First-principles data

MgZnSe2 (P-4m2), Sn on Se's site, an ordered alloy by DD-RSH-CAM (remark: this charge state isn't settled) => nearest-neighbor Sn-Se distance (charge state +4) 2.73 Å, displacement of Sn from the lattice site in charge state +4 1.84 Å, nearest-neighbor Sn-Se distance (charge state +3) 2.73 Å, displacement of Sn from the lattice site in charge state +3 1.44 Å, nearest-neighbor Sn-Zn distance (charge state +2) 2.68 Å, displacement of Sn from the lattice site in charge state +2 1.28 Å
vacancy-compensated Pr-doped Pca2₁ ZrO2, Pr on 12.5% of cation sites and vacancies on 3.12% of O sites, fully relaxed, single Zr28Pr4O62 SQS by r2SCAN (remark: not checked against measurements; the polar phase is strongly distorted) => B_H 186 GPa, shear modulus (Voigt–Reuss–Hill average) 81 GPa